Simulation summary

Compound & Symmetry & Method & Remark & E_mix (ref. Pb7Sn2 and Pb7Ga2, both P-31m) [meV per atom] \\
\hline
SnGaPb7 & P312, No. 149 & OFR2 & doubtful & -9.303 \\